1. hexagonal rubidium zinc fluoride (space group P63/mmc), for T = 300 K: r²SCAN lattice thermal conductivity (a) 1.9 W/(m K), lattice thermal conductivity (b) 1.9 W/(m K), lattice thermal conductivity (c) 2.0 W/(m K)
2. Sc2Se3 (space group Immm), at 300 K: r²SCAN lattice thermal conductivity 7.4 W/(m K), isotopically pure lattice thermal conductivity 7.5 W/(m K), lattice thermal conductivity in 100 nm grains 4.4 W/(m K), lattice thermal diffusivity 4.6 mm²/s, isochoric heat capacity 1.60 MJ/(m³ K), heat capacity weighted anharmonic linewidth percent of frequency 1.7
3. K2MnSe2 (space group Ibam), at 300 K: r²SCAN+rVV10 lattice thermal conductivity (a) 1.2 W/(m K), lattice thermal conductivity (b) 0.81 W/(m K), lattice thermal conductivity (c) 2.0 W/(m K)
4. BiAlO3 (space group Pmc21), at 300 K: r²SCAN lattice thermal conductivity (a) 6.4 W/(m K), lattice thermal conductivity (b) 3.7 W/(m K), lattice thermal conductivity (c) 3.1 W/(m K)